DFT-PBEsol predicts that YCoAl2 [Cmcm] has a mean density of states in a window of roughly ±0.2 eV centred on E_F of 0.744 states/eV per atom.
DFT-HSE06 gives NbIr [P4/mmm] (remark: without LO-TO splitting) a top zone-centre optical mode of 210 cm^-1.
rVV10 predicts that BaBi2O4 [C2/m] ((100) in-plane biaxial strain of +2.4%, no out-of-plane cell relaxation) has a lowest zone-centre optic mode frequency (negative when imaginary) of 38.06 cm^-1.
SevenNet-l3i5 (machine-learned potential) gives ordered Ge0.625Sn0.375 [R3m] a lowest zone-centre optic mode frequency (negative when imaginary) of 34.40 cm^-1.
DFT (LDA) gives YGaAlAs3 [C222_1] a computed bandgap of 0.87 eV.
CHGNet 0.3.0 (machine-learned potential) predicts that Cs2MoOBr5 [I4mm] ((001)-plane biaxial strain: -3%) (remark: without LO-TO splitting) has a top zone-centre optical mode of 832 cm^-1.
DFT-r2SCAN gives SrTlB2O6 [R-3] a heat of formation of -2.11 eV/atom.
DFT-HSE06 gives Ti3Ir2NiInAl2 [Amm2] a heat of formation of -0.83 eV/atom.
DFT-r2SCAN gives CsLiI2 [P4/nmm] (+3% uniaxial strain along [001]) a strain energy of 2.519 meV per atom and a uniaxial stress σ (positive in tension) of 0.605 GPa.
DFT (LDA) predicts that VW2B2 [P4/mbm] has a mean density of states in a window of roughly ±0.2 eV centred on E_F of 0.484 states/eV per atom.
DFT-HSE06 predicts that TiNiSi4 [R-3m] (+0.75% axial strain in the [11-20] direction) has a mean density of states in a window of roughly ±0.2 eV centred on E_F of 0.262 states/eV per atom, a strain energy of 0.372 meV per atom and a uniaxial stress σ (positive in tension) of 1.143 GPa.
DFT-HSE06 predicts that Li2LaRhO4 [P2/m] has a computed lowest direct band-gap energy E_dir of 3.084 eV.